First-principles data

crystal & space group & case & experimental value & theory & formation enthalpy [eV/atom] \\
\hline
MgSi$_{0.125}$Ge$_{0.875}$P$_2$ & I$\bar{4}$2d, #122 & statistically disordered mixed crystal & - & r²SCAN & -0.42 \\
CdSiAs1.25P0.75 & I-42d & random alloy & - & r²SCAN & -0.23 \\
MoSeS & P$\bar{3}$m1, #164 & - & - & r2SCAN+rVV10 & -0.86 \\
MgTe$_{0.756}$Se$_{0.244}$ & F$\bar{4}$3m, #216 & statistically disordered mixed crystal & - & r2SCAN+rVV10 & -1.12 \\
double perovskite ReFeSr$_2$O$_6$ & I4/m, #87 & - & - & r²SCAN & -2.43 \\
intermetallic LaAu$_2$Sn$_2$ & P4/nmm, #129 & - & - & r²SCAN & -0.67 \\
BiPoCl & P3m1, #156 & - & - & r2SCAN+rVV10 & -0.67 \\
Co$_{1.5}$Rh$_{0.5}$MnGe & Fm$\bar{3}$m, #225 & statistically disordered mixed crystal & - & r²SCAN & -0.34 \\
Sr6PdP & C2/m & - & - & r2SCAN+rVV10 & -0.50 \\
Mo$_2$Se$_3$S & P$\bar{6}$m2, #187 & - & - & r2SCAN+rVV10 & -0.81 \\
rock-salt HfC & - & - & formation enthalpy -225.9 kJ/mol (cubic, 298 K) & r²SCAN & -1.09 \\
clinopyroxene ZnSiO$_3$ & - & - & formation enthalpy -1262 kJ/mol (monoclinic, 298 K) & r²SCAN & -2.46 \\
Mo$_3$SeTe$_3$ & R$\bar{3}$, #148 & statistically disordered mixed crystal & - & r²SCAN & -0.37 \\
Y$_{0.25}$Ca$_{1.75}$Ru$_2$O$_7$ & Fd$\bar{3}$m, #227 & statistically disordered mixed crystal & - & r²SCAN & -2.05 \\
Ca2RuSbO7 & Fd-3m, no. 227 & random alloy & - & r²SCAN & -2.14 \\
perovskite PuCrO$_3$ & - & - & - & r²SCAN & -3.00 \\
Cd$_{0.486}$Zn$_{0.514}$Se & F$\bar{4}$3m, #216 & statistically disordered mixed crystal & - & r2SCAN+rVV10 & -0.77 \\
15R-SiC & - & - & formation enthalpy -65.6 kJ/mol (15R, 298 K) & r²SCAN & -0.30 \\
V$_3$SCl$_7$ & Cm, #8 & - & - & r2SCAN+U+rVV10 & -1.40 \\
tin oxide SnO$_2$ & Pbcn, #60 & - & SnO2 (tetragonal, P42/mnm): formation enthalpy -581 kJ/mol (293 K) & r²SCAN & -1.86 \\
SbBiSe$_3$ & Pnma, #62 & statistically disordered mixed crystal & - & r2SCAN+rVV10 & -0.36 \\
Zr$_2$Se$_{0.25}$S$_{0.75}$ & Pnnm, #58 & statistically disordered mixed crystal & - & r²SCAN & -1.20 \\
Ca$_{0.75}$Ba$_{0.25}$F$_2$ & Pnma, #62 & statistically disordered mixed crystal & - & r²SCAN & -4.17 \\
PuRbH$_2$Br$_8$ & P$\bar{1}$, #2 & - & - & r2SCAN+rVV10 & -1.06 \\
lithium tin arsenide LiSnAs & R$\bar{3}$m, #166 & - & - & r2SCAN+rVV10 & -0.43 \\
breyite (CaSiO3) & P-1 & - & formation enthalpy -1628.4 kJ/mol (α (cyclowollastonite), 298.15 K) & r²SCAN & -3.26 \\
Si$_{0.373}$Ge$_{0.627}$ & Fd$\bar{3}$m, #227 & statistically disordered mixed crystal & - & r²SCAN & 0.01 \\
CdS$_{0.636}$Se$_{0.364}$ & P6$_3$mc, #186 & statistically disordered mixed crystal & - & r2SCAN+rVV10 & -0.76 \\
Ti3Te2Se2 & C2/m & random alloy & - & r2SCAN+rVV10 & -1.10 \\
GdV0.25Ti0.75O3 & Pnma & random alloy & - & r2SCAN+U & -3.47 \\
Ta$_{2.25}$Zr$_{0.75}$AlC$_2$ & P6$_3$/mmc, #194 & statistically disordered mixed crystal & - & r²SCAN & -0.70 \\
GaSr$_2$BaO$_4$F & I4/mcm, #140 & - & - & r²SCAN & -3.05 \\